Computed values

Within r²SCAN+rVV10, amorphous Ge14Te86 (remark: a learned potential made the glass) is found to have a specific heat capacity in the harmonic approximation at 500 K of 0.206 J/(g K) and a specific heat capacity in the harmonic approximation at 600 K of 0.207 J/(g K).
non-crystalline silicon boron oxide (Si0.74B0.26O1.87) was studied in r²SCAN+rVV10 (remark: a learned potential made the glass; the cells have voids), where its specific heat capacity in the harmonic approximation at 500 K equals 1.02 J/(g K) and its specific heat capacity in the harmonic approximation at 600 K equals 1.09 J/(g K).
amorphous Sn65In28Ga7 oxide was studied in r²SCAN+rVV10 (remark: a learned potential made the glass), where its specific heat capacity in the harmonic approximation at 500 K equals 0.440 J/(g K) and its specific heat capacity in the harmonic approximation at 600 K equals 0.454 J/(g K).
Within r²SCAN+rVV10, non-crystalline Hf24.1Al16O35.3N24.6 (remark: a learned potential made the glass) is found to have a specific heat capacity in the harmonic approximation at 100 K of 0.122 J/(g K), a specific heat capacity in the harmonic approximation at 150 K of 0.186 J/(g K), a specific heat capacity in the harmonic approximation at 200 K of 0.240 J/(g K), a specific heat capacity in the harmonic approximation at 250 K of 0.283 J/(g K), a specific heat capacity in the harmonic approximation at 300 K of 0.316 J/(g K) and a specific heat capacity in the harmonic approximation at 400 K of 0.359 J/(g K).
Within r²SCAN+rVV10, non-crystalline Si28.8B9.1O43.4N18.6 (remark: a learned potential made the glass) is found to have a specific heat capacity in the harmonic approximation at 100 K of 0.235 J/(g K), a specific heat capacity in the harmonic approximation at 150 K of 0.388 J/(g K), a specific heat capacity in the harmonic approximation at 200 K of 0.525 J/(g K), a specific heat capacity in the harmonic approximation at 250 K of 0.643 J/(g K), a specific heat capacity in the harmonic approximation at 300 K of 0.745 J/(g K) and a specific heat capacity in the harmonic approximation at 400 K of 0.903 J/(g K).
non-crystalline aluminum sodium oxide (Al0.65Na0.35O1.15) was studied in r²SCAN+rVV10 (remark: a learned potential made the glass), where its specific heat capacity in the harmonic approximation at 100 K equals 0.326 J/(g K), its specific heat capacity in the harmonic approximation at 150 K equals 0.503 J/(g K), its specific heat capacity in the harmonic approximation at 200 K equals 0.645 J/(g K), its specific heat capacity in the harmonic approximation at 250 K equals 0.759 J/(g K), its specific heat capacity in the harmonic approximation at 300 K equals 0.847 J/(g K) and its specific heat capacity in the harmonic approximation at 400 K equals 0.969 J/(g K).
Within r2SCAN meta-GGA, a-Fe-P (18 at.% P, balance Fe) (remark: a learned potential made the glass; some cells are partly ordered) is found to have a specific heat capacity in the harmonic approximation at 100 K of 0.249 J/(g K), a specific heat capacity in the harmonic approximation at 150 K of 0.343 J/(g K), a specific heat capacity in the harmonic approximation at 200 K of 0.393 J/(g K), a specific heat capacity in the harmonic approximation at 250 K of 0.422 J/(g K), a specific heat capacity in the harmonic approximation at 300 K of 0.439 J/(g K) and a specific heat capacity in the harmonic approximation at 400 K of 0.458 J/(g K).
glassy (SiO<sub>2</sub>)<sub>0.65</sub>(B<sub>2</sub>O<sub>3</sub>)<sub>0.05</sub>(Na<sub>2</sub>O)<sub>0.176</sub>(CaO)<sub>0.075</sub>(MgO)<sub>0.049</sub> was studied in r²SCAN+rVV10 (remark: a learned potential made the glass), where its specific heat capacity in the harmonic approximation at 500 K equals 1.01 J/(g K) and its specific heat capacity in the harmonic approximation at 600 K equals 1.07 J/(g K).
non-crystalline Hf34.9Al1.9Si1.9O30.6N30.6 was studied in r²SCAN+rVV10 (remark: a learned potential made the glass), where its specific heat capacity in the harmonic approximation at 500 K equals 0.304 J/(g K) and its specific heat capacity in the harmonic approximation at 600 K equals 0.315 J/(g K).
a-Fe-B-C-Co (17 at.% B, 9 at.% C and 8 at.% Co, balance Fe) was studied in r2SCAN meta-GGA (remark: a learned potential made the glass), where its specific heat capacity in the harmonic approximation at 100 K equals 0.228 J/(g K), its specific heat capacity in the harmonic approximation at 150 K equals 0.333 J/(g K), its specific heat capacity in the harmonic approximation at 200 K equals 0.399 J/(g K), its specific heat capacity in the harmonic approximation at 250 K equals 0.442 J/(g K), its specific heat capacity in the harmonic approximation at 300 K equals 0.470 J/(g K) and its specific heat capacity in the harmonic approximation at 400 K equals 0.504 J/(g K).
non-crystalline hafnium magnesium aluminum oxide (Hf0.74Mg0.19Al0.07O1.775) was studied in r²SCAN+rVV10 (remark: a learned potential made the glass), where its specific heat capacity in the harmonic approximation at 500 K equals 0.368 J/(g K) and its specific heat capacity in the harmonic approximation at 600 K equals 0.380 J/(g K).
Within r2SCAN meta-GGA, a-Ni-Au-P (22 at.% Au and 17 at.% P, balance Ni) (remark: a learned potential made the glass; the alloy has partly unmixed) is found to have a specific heat capacity in the harmonic approximation at 100 K of 0.175 J/(g K), a specific heat capacity in the harmonic approximation at 150 K of 0.223 J/(g K), a specific heat capacity in the harmonic approximation at 200 K of 0.249 J/(g K), a specific heat capacity in the harmonic approximation at 250 K of 0.263 J/(g K), a specific heat capacity in the harmonic approximation at 300 K of 0.272 J/(g K) and a specific heat capacity in the harmonic approximation at 400 K of 0.282 J/(g K).
a-Fe-B-Co-Mo (13 at.% B, 11 at.% Co and 10 at.% Mo, balance Fe) was studied in r2SCAN meta-GGA (remark: a learned potential made the glass), where its specific heat capacity in the harmonic approximation at 100 K equals 0.225 J/(g K), its specific heat capacity in the harmonic approximation at 150 K equals 0.311 J/(g K), its specific heat capacity in the harmonic approximation at 200 K equals 0.360 J/(g K), its specific heat capacity in the harmonic approximation at 250 K equals 0.389 J/(g K), its specific heat capacity in the harmonic approximation at 300 K equals 0.407 J/(g K) and its specific heat capacity in the harmonic approximation at 400 K equals 0.428 J/(g K).
Within r²SCAN+rVV10, non-crystalline Si-Zr-La-O (cation ratio Si:Zr:La = 83:12:5) (remark: a learned potential made the glass) is found to have a specific heat capacity in the harmonic approximation at 100 K of 0.238 J/(g K), a specific heat capacity in the harmonic approximation at 150 K of 0.364 J/(g K), a specific heat capacity in the harmonic approximation at 200 K of 0.469 J/(g K), a specific heat capacity in the harmonic approximation at 250 K of 0.557 J/(g K), a specific heat capacity in the harmonic approximation at 300 K of 0.630 J/(g K) and a specific heat capacity in the harmonic approximation at 400 K of 0.740 J/(g K).
Within r²SCAN+rVV10, non-crystalline S-Sb-Ge (26 at.% Sb and 8 at.% Ge, balance S) (remark: a learned potential made the glass) is found to have a specific heat capacity in the harmonic approximation at 100 K of 0.245 J/(g K), a specific heat capacity in the harmonic approximation at 150 K of 0.311 J/(g K), a specific heat capacity in the harmonic approximation at 200 K of 0.350 J/(g K), a specific heat capacity in the harmonic approximation at 250 K of 0.373 J/(g K), a specific heat capacity in the harmonic approximation at 300 K of 0.387 J/(g K) and a specific heat capacity in the harmonic approximation at 400 K of 0.402 J/(g K).
a-Co4Nb was studied in r2SCAN meta-GGA (remark: a learned potential made the glass), where its specific heat capacity in the harmonic approximation at 500 K equals 0.369 J/(g K) and its specific heat capacity in the harmonic approximation at 600 K equals 0.372 J/(g K).
Within r2SCAN meta-GGA, a-Fe-Ni-P (14 at.% Ni and 13 at.% P, balance Fe) (remark: a learned potential made the glass) is found to have a specific heat capacity in the harmonic approximation at 100 K of 0.249 J/(g K), a specific heat capacity in the harmonic approximation at 150 K of 0.338 J/(g K), a specific heat capacity in the harmonic approximation at 200 K of 0.385 J/(g K), a specific heat capacity in the harmonic approximation at 250 K of 0.412 J/(g K), a specific heat capacity in the harmonic approximation at 300 K of 0.428 J/(g K) and a specific heat capacity in the harmonic approximation at 400 K of 0.445 J/(g K).
amorphous Sb11Ge10Se67Te12 was studied in r²SCAN+rVV10 (remark: a learned potential made the glass), where its specific heat capacity in the harmonic approximation at 100 K equals 0.206 J/(g K), its specific heat capacity in the harmonic approximation at 150 K equals 0.240 J/(g K), its specific heat capacity in the harmonic approximation at 200 K equals 0.255 J/(g K), its specific heat capacity in the harmonic approximation at 250 K equals 0.264 J/(g K), its specific heat capacity in the harmonic approximation at 300 K equals 0.269 J/(g K) and its specific heat capacity in the harmonic approximation at 400 K equals 0.274 J/(g K).
non-crystalline zinc indium tungsten oxide (Zn0.5In0.31W0.19O1.535) was studied in r²SCAN+rVV10 (remark: a learned potential made the glass), where its specific heat capacity in the harmonic approximation at 500 K equals 0.446 J/(g K) and its specific heat capacity in the harmonic approximation at 600 K equals 0.459 J/(g K).
non-crystalline IWO (In:W = 88:12) was studied in r²SCAN+rVV10 (remark: a learned potential made the glass), where its specific heat capacity in the harmonic approximation at 100 K equals 0.162 J/(g K), its specific heat capacity in the harmonic approximation at 150 K equals 0.231 J/(g K), its specific heat capacity in the harmonic approximation at 200 K equals 0.284 J/(g K), its specific heat capacity in the harmonic approximation at 250 K equals 0.322 J/(g K), its specific heat capacity in the harmonic approximation at 300 K equals 0.349 J/(g K) and its specific heat capacity in the harmonic approximation at 400 K equals 0.384 J/(g K).
Within r²SCAN+rVV10, amorphous Si56Ge23Na21 oxide (remark: a learned potential made the glass) is found to have a specific heat capacity in the harmonic approximation at 100 K of 0.278 J/(g K), a specific heat capacity in the harmonic approximation at 150 K of 0.412 J/(g K), a specific heat capacity in the harmonic approximation at 200 K of 0.520 J/(g K), a specific heat capacity in the harmonic approximation at 250 K of 0.607 J/(g K), a specific heat capacity in the harmonic approximation at 300 K of 0.678 J/(g K) and a specific heat capacity in the harmonic approximation at 400 K of 0.784 J/(g K).
Within r²SCAN+rVV10, amorphous B46H27N27 at 2.744 g/cm³ (remark: a learned potential made the glass; the glass is under strong stress) is found to have a specific heat capacity in the harmonic approximation at 100 K of 0.105 J/(g K), a specific heat capacity in the harmonic approximation at 150 K of 0.268 J/(g K), a specific heat capacity in the harmonic approximation at 200 K of 0.468 J/(g K), a specific heat capacity in the harmonic approximation at 250 K of 0.681 J/(g K), a specific heat capacity in the harmonic approximation at 300 K of 0.891 J/(g K) and a specific heat capacity in the harmonic approximation at 400 K of 1.26 J/(g K).
a-Co-B-P (23 at.% B and 11 at.% P, balance Co) was studied in r2SCAN meta-GGA (remark: a learned potential made the glass), where its specific heat capacity in the harmonic approximation at 100 K equals 0.221 J/(g K), its specific heat capacity in the harmonic approximation at 150 K equals 0.324 J/(g K), its specific heat capacity in the harmonic approximation at 200 K equals 0.391 J/(g K), its specific heat capacity in the harmonic approximation at 250 K equals 0.435 J/(g K), its specific heat capacity in the harmonic approximation at 300 K equals 0.464 J/(g K) and its specific heat capacity in the harmonic approximation at 400 K equals 0.499 J/(g K).
Within r²SCAN+rVV10, non-crystalline Te-Ge-Sb-As (30 at.% Ge, 13 at.% Sb and 12 at.% As, balance Te) (remark: a learned potential made the glass) is found to have a specific heat capacity in the harmonic approximation at 100 K of 0.186 J/(g K), a specific heat capacity in the harmonic approximation at 150 K of 0.212 J/(g K), a specific heat capacity in the harmonic approximation at 200 K of 0.223 J/(g K), a specific heat capacity in the harmonic approximation at 250 K of 0.229 J/(g K), a specific heat capacity in the harmonic approximation at 300 K of 0.232 J/(g K) and a specific heat capacity in the harmonic approximation at 400 K of 0.235 J/(g K).